First-principles data

At the r2SCAN+U level, CrWO4 (Cmmm) shows a formation energy of -2.3 eV atom⁻¹.
According to DFT (r2SCAN), AlAg2BO4 (P2_1/c, monoclinic) has a formation energy of -1.9 eV atom⁻¹.
According to DFT (r2SCAN), Sc3N (C2/m) has a formation energy of -1.0 eV atom⁻¹.
At the r2SCAN+rVV10 level, chromium indium arsenide (Cr2InAs3) (Pmm2, orthorhombic) shows a formation energy of -0.3 eV atom⁻¹.
According to DFT (r2SCAN), erbium iron cobalt phosphide (Er2Fe6Co6P7) (P-6, hexagonal) has a formation energy of -0.7 eV atom⁻¹.
According to r2SCAN+rVV10, manganese scandium sulfide (Mn2Sc2S5) (P-4m2, tetragonal) has a formation energy of -1.7 eV atom⁻¹.
According to r2SCAN+rVV10, Fe4CoNiPd2Al8 (I4/mmm) has a formation energy of -0.5 eV atom⁻¹.
At the DFT (r2SCAN) level, Ge3MoO8 (C2/m, monoclinic) shows a formation energy of -1.8 eV atom⁻¹.